First-principles data

ordered HgS0.5Te0.5 in R3m by DFT-PBEsol → incompressibility 48 GPa